Simulation summary

compound & system & functional & remark & quadrupole coupling C_Q of ¹⁷O [MHz] \\
\hline
a-InGaZnO4 at a low density of 5.24 g/cm³ & O atom (bonded to 1 Ga and 2 Zn at 1.84 to 1.93 Å), pristine, quenched model 2 & LAK on r²SCAN geometries & such values missed their lab check; a learned potential made the glass & 3.83 \\